DFT results

* P_Si at a Si dangling-bond site backed by three Si atoms near the Si(001)/HfO2 interface, 0.6 Å into the silicon from its upper (001) interface with HfO2 (interface 1): HSE06 (remark: one site in one model; not checked against measurements) passivation reaction energy (negative if exothermic) exchanging atoms with black P and Si (Fermi level at mid-gap of Si) -1.38 eV
* Si dangling bond (backed by two N and one O) with P in place of the Si near the interface of Si4O5N2 on Si(001), 4.1 Å from interface 1 on the amorphous Si4O5N2 side: HSE06 (remark: one site in one model; includes a wider rearrangement of the stack; not checked against measurements) passivation reaction energy (negative if exothermic) exchanging atoms with black P and Si (Fermi level at mid-gap of Si) 0.45 eV
* Si dangling bond (backed by three O) with P in place of the Si near the interface of SiO2 on Si0.75Ge0.25(110) strained to Si, 4.3 Å from interface 2 on the amorphous SiO2 side: r2SCAN (remark: one site in one model; not checked against measurements) passivation reaction energy (negative if exothermic) exchanging atoms with black P and Si (Fermi level at mid-gap of Si0.75Ge0.25) 0.80 eV